[optB88-vdW] tetragonal Hg2PoTe [P4/mmm, tetragonal], substitutional Sn impurity at the Po site (Sn_Po), 1 in 8 (remark: doubtful: it includes the strain energy of another functional's geometry): substitution energy = 0.1 eV
[r2SCAN] tetragonal F3Fe [I41/amd, tetragonal], substitutional Mg impurity at the Fe site (Mg_Fe), 1 in 8: substitution energy = -1.4 eV
[HSE06] Cr2Rh [Fd-3m], Ni substituting for Cr, 1 in 16: substitution energy = -0.2 eV
[PBEsol] cubic AuCu4In [F-43m, cubic], substitutional Ag impurity at the In site (Ag_In), 1 in 4: substitution energy = 0.4 eV
[LDA] tetragonal La2Ni3P4 [P-4m2, tetragonal], substitutional Co impurity at the Ni site (Co_Ni) (site 3 of 3), 1 in 12 (remark: doubtful: it includes the strain energy of another functional's geometry): substitution energy = 0.3 eV
[HSE06] TiPd2 [I4/mmm], Sb substituting for Pd, 1 in 18 (remark: doubtful: it includes the strain energy of another functional's geometry): substitution energy = -0.5 eV
[r2SCAN+rVV10] Zr2NbPt9 [P4/mmm], Cu substituting for Pt (site 2 of 4), 1 in 18: substitution energy = 1.6 eV
[LDA] hexagonal As3Sr5 [P63/mcm, hexagonal], substitutional Ge impurity at the As site (Ge_As), 1 in 12 (remark: doubtful: it includes the strain energy of another functional's geometry): substitution energy = 1.4 eV
[PBEsol] rhombohedral Al5Mo [R-3c, rhombohedral], substitutional Zn impurity at the Mo site (Zn_Mo), 1 in 8: substitution energy = 2.7 eV
[r2SCAN+rVV10] monoclinic N2ScY [P2/m, monoclinic], substitutional C impurity at the N site (C_N) (site 2 of 4), 1 in 12: substitution energy = 4.1 eV
[MACE-MPA-0 (machine-learned potential)] monoclinic Al3N7Sc4 [Cm, monoclinic], substitutional C impurity at the N site (C_N) (site 4 of 7), 1 in 21: substitution energy = 3.4 eV
[PBEsol] L12 AuCu3 [Pm-3m], Zr substituting for Au, 1 in 8: substitution energy = 0.2 eV
[PET-OMAD-S (machine-learned potential)] monoclinic Ga5P3Se3 [Pm, monoclinic], substitutional I impurity at the Se site (I_Se) (3-fold site), 1 in 9: substitution energy = 0.7 eV
[r2SCAN] trigonal Ag2S6SbV3 [P31m, trigonal], substitutional P impurity at the S site (P_S) (3-fold site), 1 in 18: substitution energy = 1.3 eV
[BLYP] Cd2Zn3S2Se3 [Imm2], Sb substituting for Zn (next to 2 S and 2 Se), 1 in 9 (remark: doubtful: it includes the strain energy of another functional's geometry): substitution energy = 3.1 eV
[r2SCAN+rVV10] ScCd3InO6 [R3m], Zn substituting for In, 1 in 4: substitution energy = 3.1 eV
[PET-MAD-S 1.6+D3(BJ) (machine-learned potential)] 4H-CSi, substitutional B impurity at the C site (B_C) (site 2 of 2), 1 in 16: substitution energy = 2.1 eV
[rMS-RPBEl] L21 AlNbRu2, substitutional vanadium impurity at the Al site, 1 in 8 (remark: doubtful: it includes the strain energy of another functional's geometry): substitution energy = 1.7 eV
[SG4] tetragonal CuO [P42/mmc, tetragonal], substitutional Bi impurity at the Cu site (Bi_Cu), 1 in 16 (remark: doubtful: it includes the strain energy of another functional's geometry): substitution energy = 0.1 eV
[r2SCAN+rVV10] cubic AlCoMn2 [F-43m, cubic], substitutional Na impurity at the Mn site (Na_Mn) (next to 4 Co and 4 Mn), 1 in 16 (remark: doubtful: it includes the strain energy of another functional's geometry): substitution energy = 2.8 eV
[HSE06] tetragonal H4Na2Ni [I4/mmm, tetragonal], substitutional Zn impurity at the Ni site (Zn_Ni), 1 in 9 (remark: doubtful: it includes the strain energy of another functional's geometry): substitution energy = 0.7 eV
[r2SCAN] triclinic CaGe2O5, substitutional Br impurity at the O site (Br_O) (site 1 of 5), 1 in 20: substitution energy = 5.8 eV
[vdW-DF2] trigonal Cd3S4Te4Zn5 [P3m1, trigonal], substitutional Sb impurity at the Te site (Sb_Te) (site 4 of 4), 1 in 12 (remark: doubtful: it includes the strain energy of another functional's geometry): substitution energy = 1.1 eV
[HSE06] Cu3AsS4 [Pmn21], Ir substituting for As, 1 in 4 (remark: doubtful: the cell isn't fully relaxed): substitution energy = 0.8 eV